Simulation summary

Within GGA-PBEsol, w-aluminum nitride ([11-20], [1-100] shear strain component = +1.12%) is found to have an effective mass of electrons of 0.29 m0.

Within LDA, C2H6Hg [P21/c] is found to have an effective mass of electrons of 0.86 m0.

SrSc2HfO6 [P4/mmm] was studied in r²SCAN, where its effective mass of electrons equals 0.70 m0.

Ga2Al2NP3 [Cm] was studied in TASK, where its effective mass of electrons equals 0.33 m0.

Within r²SCAN, YAP (yttrium orthoaluminate) (biaxially strained by +3% in the (100) plane) is found to have an effective mass of electrons of 1.70 m0.

Within GGA-PBEsol, wolframite indium tantalate [P2/c] ([100] axis strained by -3%, remaining dimensions unchanged) is found to have an effective mass of electrons of 1.06 m0.

Tl4CdHgSi2Te8 [P-42m] was studied in MVS (remark: doubtful), where its effective mass of electrons equals 0.54 m0.

Within r²SCAN, Na4TaNb3N8 [P-4] is found to have an effective mass of electrons of 0.65 m0.